{"formula": "B3KO5", "sg": "#5", "experiment": "K2B6O10 (phase not stated): formation enthalpy = -1107.4 kcal/mol (polycrystal, 298 K, solution calorimetry)", "xc": "r²SCAN+rVV10", "ΔE_f [eV per atom]": -2.56}
{"formula": "Cr2KO8Sc", "sg": "#147", "xc": "r2SCAN", "ΔE_f [eV per atom]": -2.37}
{"formula": "NbSb", "sg": "#187", "xc": "r2SCAN", "ΔE_f [eV per atom]": -0.23}
{"formula": "GaNaSTe", "sg": "#9", "xc": "r²SCAN+rVV10", "ΔE_f [eV per atom]": -0.87}
{"formula": "Hg3K2Se4", "sg": "#60", "xc": "r²SCAN+rVV10", "ΔE_f [eV per atom]": -0.70}
{"formula": "AsGa2H3P2SeZn", "sg": "#4", "xc": "HSE06", "ΔE_f [eV per atom]": -0.33}
{"formula": "CuZnInF6", "sg": "R3", "xc": "r2SCAN", "ΔE_f [eV per atom]": -2.30}
{"formula": "Pd3Pb2Te2", "sg": "Pmmn", "xc": "r²SCAN+rVV10", "ΔE_f [eV per atom]": -0.40}